Computed values

At the r2SCAN+rVV10 level, C13H20N2O5 (C2/c, monoclinic) shows a me* along b of 1.6 m₀, an electron effective mass along the c axis of 3.0 m₀ and an effective electron mass along a* of 16 m₀.
According to r2SCAN+rVV10, CsRbGeS3 (C2/m, monoclinic) has a conduction-band effective mass at 16° from [101] of 0.97 m₀, a me* along b of 1.3 m₀ and a conduction-band effective mass at 6° from [10−1] of 3.4 m₀.
According to r2SCAN+U, KRaUO4 (I4mm, tetragonal) has an electron effective mass in the ab plane of 1.9 m₀ and an electron effective mass along the c axis of 50 m₀.
According to r2SCAN+rVV10, MgPtCl6 (C2/m) has an effective mass of electrons in the [101] direction of 1.2 m₀, a me* along b of 3.4 m₀ and an effective mass of electrons in the [10−1] direction of 3.6 m₀.